Simulation summary

Rb<sub>2</sub>Zn<sub>2</sub>O<sub>3</sub> in P2<sub>1</sub>/c by DFT-r2SCAN → V/N 16 A^3/atom